Compound  Symmetry  System  Method  Result
EuV2Al20  Fd-3m, no. 227  151Eu Mössbauer spectrum  DFT-r2SCAN  isomer shift against EuF3 (Eu) -6.6 mm/s; quadrupole coupling (Eu) 0.00 mm/s
Eu3InO  Pm-3m, no. 221  151Eu Mössbauer spectrum  r2SCAN+rVV10  isomer shift against EuF3 (Eu) -7.2 mm/s; quadrupole coupling (Eu) -21.68 mm/s; field gradient Vzz (Eu) -17.2 ×10²¹ V/m²; field gradient's asymmetry (Eu) 0.00